Calculated properties

When a (101̄0) slab of Ag₅Cu₄ [P31m] (4.1 Å thick film) is calculated with PBEsol (remark: doubtful), the density of states within about 0.2 eV of the Fermi level is 0.388 states/eV per atom.
When the (110) surface of TaCu [P4/nmm] (7.9 Å film) is calculated with HSE06, the density of states within about 0.2 eV of the Fermi level is 0.689 states/eV per atom.